DFT results

When ordered W$_{0.25}$Mo$_{0.75}$ (100) in C2/m, No. 12 (13.3 Å thick film) is calculated with MACE-MPA-0 (machine-learned potential), the surface energy is 2.91 J/m².

We ran MACE-MPA-0 (machine-learned potential) on the (001) surface of HfZrO4 in P21 (15.6 Å film) and found that its surface energy is 2.04 J/m².

We ran GGA-PBEsol on Cu$_2$Al$_3$ (10-10) in P-3m1, No. 164 (3.6 Å thick film) (remark: doubtful: it includes the strain energy of another functional's geometry) and found that its surface energy is 1.70 J/m².

We ran GGA-PBEsol on K$_2$Sb$_2$HfS$_6$ (10-10) in P-3, No. 147 (11.7 Å thick film) and found that its surface energy is 0.38 J/m².

We ran PET-OMat-S (machine-learned potential) on RuCoCu$_2$ (11-20) in P3m1, No. 156 (6.4 Å thick film) and found that its surface energy is 2.11 J/m².

We ran GGA-PBEsol on pyrite-type nickel disulfide (001) in Pa-3, No. 205 (8.3 Å thick film) and found that its surface energy is 0.35 J/m².

When MnFe$_6$ (001) in C2/m, No. 12 (14.4 Å thick film) is calculated with GGA-PBEsol (remark: doubtful), the surface energy is 3.77 J/m².

We ran rigid-ion Morse (force field) on ordered Mg$_{0.75}$Zn$_{0.25}$O (11-20) in R-3m, No. 166 (7.5 Å thick film) and found that its surface energy is 2.00 J/m².